First-principles data

Compound  Functional  Shortest C–Ru bond length between adsorbate and surface [angstrom]  Longest intra-adsorbate C-C bond length [angstrom]
C6H6/Ru(10-15)  rev-vdW-DF2  2.15  1.47